DFT results

Calculations on Cl migration by the interstitial mechanism in InP (zinc-blende, charge -1) with HSE06 (remark: not checked against measurements) yield a migration barrier (in all three dimensions) of 0.91 eV.
With HSE06, we obtain for diffusion of interstitial B in orthorhombic yttrium fluoride (Pnma) (charge state -1, unpaired electrons: 2) (remark: In HSE06 the form with 0 unpaired electrons is 0.13 eV lower, and its own barrier is 1.29 eV) a migration barrier (within the (1 0 0) plane) of 1.15 eV.
With RPA+ on HSE06's orbitals, we obtain for N migration by the interstitial mechanism in SrTiO3 (tetragonal, charge -1) (remark: this method missed its lab check) a migration barrier (in all three dimensions) of 1.20 eV.
Calculations on diffusion of interstitial Ca in aluminum nitride (charge state +2) with r2SCAN (remark: this method missed its lab check) yield a migration barrier (within the (0 0 1) plane) of 0.72 eV.
Calculations on vacancy-mediated Mg self-diffusion in chalcopyrite magnesium silicon arsenide (ion charge: 2, path: the easiest) with r2SCAN on a learned potential's paths yield a migration barrier of 0.54 eV.
With r2SCAN on a learned potential's paths, we obtain for In migration by the interstitial mechanism in In2S3 (R-3c) (charge: 3, path: the easiest) a migration barrier of 1.26 eV.
With CCSD(T) embedded in RPA+, we obtain for Cl migration by the interstitial mechanism in SiC (4H, charge +1) (remark: this method missed its lab check) a migration barrier (within the (0 0 1) plane) of 2.07 eV.
Calculations on Ni migration by the vacancy mechanism in La2NiO4 (Cmce) (charge: 2, path: the easiest) with HSE06 on a learned potential's paths yield a migration barrier of 4.14 eV.
Calculations on Ca migration by the interstitial mechanism in ZnS (F-43m) (zinc-blende, charge +2) with HSE06 yield a migration barrier (in all three dimensions) of 0.79 eV.
Calculations on diffusion of interstitial Fe in rhombohedral yttrium oxyfluoride (charge state +1, unpaired electrons: 3) with RPA+ on r2SCAN's orbitals (remark: this method missed its lab check) yield a migration barrier (within the (0 0 1) plane) of 2.58 eV.
Calculations on diffusion of interstitial N in rhombohedral lithium tantalate (R3c) (charge state -3) with HSE06 yield a migration barrier (in all three dimensions) of 1.36 eV.
Calculations on vacancy-mediated Sr self-diffusion in fluorite-type strontium chloride (charge state -2) with RPA+ on r2SCAN's orbitals (remark: not checked against measurements) yield a migration barrier (one hop, over the shortest distance, 4.95 Å) of 1.68 eV.
With HSE06 on a learned potential's paths, we obtain for vacancy-mediated Sc self-diffusion in scandium niobate (C2/m) (ion charge: 3, path: the easiest) a migration barrier of 1.83 eV.
Calculations on diffusion of interstitial Ba in barium metaniobate (Pbam) (ion charge: 2, path: the easiest) with HSE06 on a learned potential's paths yield a migration barrier of 2.57 eV.
Calculations on diffusion of interstitial Zn in zinc selenide (ion charge: 2, path: the easiest) with r2SCAN on a learned potential's paths yield a migration barrier of 0.53 eV.
With r2SCAN, we obtain for vacancy-mediated Te self-diffusion in rock-salt strontium telluride (charge state +2) (remark: not checked against measurements) a migration barrier (one hop, over the shortest distance, 4.74 Å) of 1.74 eV.